In4O12Sn3 (R3, No. 146) by DFT-r2SCAN => shear modulus 60 GPa, Young's modulus 163 GPa